Computed values

- SnSrCs₂GeSe₄ (Cm): DFT-LDA (remark: doubtful: it includes the strain energy of another functional's geometry) mixing energy relative to Cs₂SrSn₂Se₄ and Cs₂SrGe₂Se₄ in the C2/m structure -4.437 meV atom⁻¹